Calculated properties

At the PET-OMAD-S (machine-learned potential) level, Y4Lu2WO12 in P-1 shows a polycrystalline shear modulus in the Voigt-Reuss-Hill approximation of 68.67 GPa, a polycrystalline Young's modulus (Hill) of 176.7 GPa, a highest zone-center phonon frequency of the computed cell of 777.6 1/cm, an energy of mixing ΔE_mix (reference states: Y6WO12 and Lu6WO12, both in space group R-3) of 3.758 meV/atom, a Poisson's ratio (Voigt–Reuss–Hill average) of 0.286 and an aggregate compressional wave velocity V_P of 5.650 km/s.

At the DFT (PBEsol) level, Li3H3I2ClBr3 in Cm shows a polycrystalline shear modulus in the Voigt-Reuss-Hill approximation of 4.85 GPa, a polycrystalline Young's modulus (Hill) of 12.76 GPa, a highest zone-center phonon frequency of the computed cell of 2383 1/cm, an energy of mixing ΔE_mix (reference states: LiHClBr and LiHIBr, both in space group Cm) of 3.759 meV/atom, a Poisson's ratio (Voigt–Reuss–Hill average) of 0.314 and an aggregate compressional wave velocity V_P of 2.393 km/s.

According to PET-OMat-S+D3(BJ) (machine-learned potential), ZnIn3PTe4 in P1 has a polycrystalline shear modulus in the Voigt-Reuss-Hill approximation of 19.18 GPa, a polycrystalline Young's modulus (Hill) of 48.51 GPa, a Poisson's ratio (Voigt–Reuss–Hill average) of 0.265, an aggregate compressional wave velocity V_P of 3.262 km/s, an aggregate shear-wave velocity V_S of 1.845 km/s and a Debye temperature Θ_D from the average sound velocity of 194.2 K.

At the DFT (PBEsol) level, Li2CdGeS2Te2 in Fmm2 shows a polycrystalline shear modulus in the Voigt-Reuss-Hill approximation of 13.55 GPa, a polycrystalline Young's modulus (Hill) of 35.79 GPa, a Poisson's ratio (Voigt–Reuss–Hill average) of 0.321, an aggregate compressional wave velocity V_P of 3.458 km/s and an aggregate shear-wave velocity V_S of 1.776 km/s.

According to DFT (PBEsol), ordered Mg0.8Zn0.2S in I4/m has a polycrystalline shear modulus in the Voigt-Reuss-Hill approximation of 53.31 GPa, a polycrystalline Young's modulus (Hill) of 131.3 GPa, a c11 of 151.6 GPa, a c12 of 47.87 GPa and a c13 of 45.47 GPa.

According to SevenNet-0 (machine-learned potential), YNi4Cu in F-43m has a polycrystalline shear modulus in the Voigt-Reuss-Hill approximation of 39.60 GPa, a polycrystalline Young's modulus (Hill) of 109.3 GPa, a c11 of 196.0 GPa, a c12 of 130.9 GPa, a c44 of 45.16 GPa and a Poisson's ratio (Voigt–Reuss–Hill average) of 0.381.

According to PET-OMAD-S+D3(BJ) (machine-learned potential), La5YO9 in P3m1 (remark: doubtful: it relaxed to a cell whose proportions differ from the given one's by over 8%) has a polycrystalline shear modulus in the Voigt-Reuss-Hill approximation of 87.91 GPa, a polycrystalline Young's modulus (Hill) of 224.0 GPa, a c11 of 368.3 GPa, a c12 of 118.8 GPa, a c13 of 120.0 GPa and a c33 of 161.3 GPa.

At the rVV10 level, SbP3O4F4 in P1 shows a polycrystalline shear modulus in the Voigt-Reuss-Hill approximation of 7.70 GPa, a polycrystalline Young's modulus (Hill) of 20.19 GPa and a Poisson's ratio (Voigt–Reuss–Hill average) of 0.311.

According to MACE-MPA-0 (machine-learned potential), Hg2Sn2As3Sb in C2 has a polycrystalline shear modulus in the Voigt-Reuss-Hill approximation of 11.05 GPa, a polycrystalline Young's modulus (Hill) of 29.82 GPa, a Poisson's ratio (Voigt–Reuss–Hill average) of 0.350, an aggregate compressional wave velocity V_P of 2.686 km/s, an aggregate shear-wave velocity V_S of 1.292 km/s and a Debye temperature Θ_D from the average sound velocity of 137.8 K.

At the PET-OMAD-S (machine-learned potential) level, ScPtAs in F-43m shows a polycrystalline shear modulus in the Voigt-Reuss-Hill approximation of 45.57 GPa, a polycrystalline Young's modulus (Hill) of 121.5 GPa, a c11 of 160.4 GPa, a c12 of 101.2 GPa, a c44 of 60.90 GPa and a Poisson's ratio (Voigt–Reuss–Hill average) of 0.333.

At the PET-OMat-S (machine-learned potential) level, CoAgGaSe2S in P1 (remark: not the ground state) shows a polycrystalline shear modulus in the Voigt-Reuss-Hill approximation of 19.39 GPa, a polycrystalline Young's modulus (Hill) of 52.47 GPa, a Poisson's ratio (Voigt–Reuss–Hill average) of 0.353, an aggregate compressional wave velocity V_P of 4.080 km/s, an aggregate shear-wave velocity V_S of 1.944 km/s and a Debye temperature Θ_D from the average sound velocity of 228.9 K.

At the PET-MAD-S 1.6 (machine-learned potential) level, Hg3SSe2 in P31m shows a polycrystalline shear modulus in the Voigt-Reuss-Hill approximation of 13.05 GPa, a polycrystalline Young's modulus (Hill) of 35.95 GPa, a c11 of 66.73 GPa, a c12 of 42.55 GPa, a c13 of 34.93 GPa and a c33 of 81.71 GPa.

According to PET-MAD-S 1.6 (machine-learned potential), Na2YBiTeSe3 in Pm has a polycrystalline shear modulus in the Voigt-Reuss-Hill approximation of 22.02 GPa, a polycrystalline Young's modulus (Hill) of 54.31 GPa, a highest zone-center phonon frequency of the computed cell of 191.2 1/cm, an energy of mixing ΔE_mix (reference states: Na2YBiSe4 and Na2YBiTe4, both in space group P2/m) of 8.069 meV/atom, a Poisson's ratio (Voigt–Reuss–Hill average) of 0.233 and an aggregate compressional wave velocity V_P of 3.467 km/s.

According to GFN1-xTB (tight binding), In5AlP4As2 in P3m1 has a polycrystalline shear modulus in the Voigt-Reuss-Hill approximation of 21.84 GPa, a polycrystalline Young's modulus (Hill) of 58.80 GPa, a c11 of 94.74 GPa, a c12 of 50.83 GPa, a c13 of 41.26 GPa and a c33 of 119.3 GPa.

According to GAM, RbBaBi in P6_3/mmc has a polycrystalline shear modulus in the Voigt-Reuss-Hill approximation of 9.81 GPa, a polycrystalline Young's modulus (Hill) of 24.37 GPa, a c11 of 29.45 GPa, a c12 of 12.86 GPa, a c13 of 9.00 GPa and a c33 of 23.00 GPa.

According to PET-OMat-S (machine-learned potential), CaHgZn2Te4 in I-4 has a polycrystalline shear modulus in the Voigt-Reuss-Hill approximation of 11.02 GPa, a polycrystalline Young's modulus (Hill) of 29.84 GPa, a c11 of 45.88 GPa, a c12 of 30.10 GPa, a c13 of 29.04 GPa and a c33 of 40.49 GPa.